crystal & space group & system & functional & mean distance to the nearest neighbour [Å] & mean distance from the Cd site to its 5 nearest neighbours [Å] \\
\hline
CdGa2O4 & Cc & on the lattice of PbGa2O4 & PBEsol & 1.897 & 2.418 \\